First-principles data

| Crystal | Symmetry | System | Theory | Computed band-gap energy [eV] | observed |
|---|---|---|---|---|---|
| Al₂S₃ | C2/m, No. 12 | (001) biaxial strain, ε = -2% | DD-RSH-CAM | 4.12 | unstrained Al2S3 (wurtzite): band gap = 4.1 eV (298 K) |